| formula | symmetry | functional | result |
|---|---|---|---|
| ZrCo2Ga5 | I4/mmm | r²SCAN | μ_0M_s 0.083 T; spin polarization at the Fermi level 4 % |
| Mn₅Pd₁₅B | P4/mmm | r²SCAN | μ_0M_s 0.90 T; spin polarization at the Fermi level -26 % |
| ZrTiN | C2/m | r²SCAN | μ_0M_s 0.076 T; spin polarization at the Fermi level -3 % |
| Fe₁₃Pt₃ | Amm2 | r²SCAN | μ_0M_s 2.21 T; spin polarization at the Fermi level -50 % |
| Cs2Sc7CCl18 | R-3 | r²SCAN+rVV10 | μ_0M_s 0.017 T; spin polarization at the Fermi level 99 % |
| Rb3Ag2UCl9 | C2/m | r²SCAN+U | μ_0M_s 0.051 T |
| AgCu₄F₈ | C2/m | r²SCAN+U | μ_0M_s 0.18 T; spin polarization at the Fermi level -100 % |
| Ti₂CrRh₅ | Pbam | r²SCAN | μ_0M_s 0.28 T; spin polarization at the Fermi level 27 % |
| Ca5PuS6 | C2/m | r²SCAN | μ_0M_s 0.24 T; spin polarization at the Fermi level 75 % |
| Cr2Rh3Ir3 | Pmmm | r²SCAN | μ_0M_s 0.30 T; spin polarization at the Fermi level 37 % |
| Co₄Ni₅ | I4/mmm | r²SCAN | μ_0M_s 1.33 T; spin polarization at the Fermi level -73 % |
| Cs₃Rb₃AlF₈ | R3̄m | r²SCAN | μ_0M_s 0.028 T; spin polarization at the Fermi level 46 % |